First-principles data

At the r²SCAN level, Ce1 O6 Pb1 Te1 (space group P212121) (temperature: 300) shows a lattice thermal conductivity along the most conductive direction at 300 K (BTE, r2SCAN) of 2.14 W/mK, a direction-averaged phonon thermal conductivity of the isotopically pure crystal at 300 K from the Boltzmann transport equation with r2SCAN of 1.96 W/mK, a four-phonon scattering fraction for heat-carrying modes at 300 K from the Boltzmann transport equation with r2SCAN of 4.3 %, a Λ at κ_cum/κL = 0.5 (r2SCAN phonon BTE, 300 K) of 35.0 nm, a BTE-calculated LTC along the a axis at 300 K using r2SCAN of 2.14 W/mK and a r2SCAN lattice thermal conductivity κL in the b direction at 300 K from the phonon Boltzmann equation of 2.04 W/mK. At the r2SCAN+rVV10 level, Al2 Cs1 Cu1 Te4 (space group Ama2) shows a net magnetic moment μ of 0.00 μ_B/atom. According to PBE0, Mg2 O8 Ti3 (space group P4332) has a total (electronic + ionic) dielectric constant of 21.2. At the r²SCAN level, the B3 W1 (10-10) surface (space group P-3m1) shows a work function of 4.96 eV.